First-principles data

the study of adsorption in HSE06 (starting from r²SCAN's structures) run on Si7C5 in #26, (010) face, slab: large finished: energy of hydrogen adsorption with the Heyd–Scuseria–Ernzerhof (HSE06) functional = -1.14 eV